DFT (r2SCAN) gives NaCa2CuS3 in R3m a ΔEf of -1.68 eV/atom.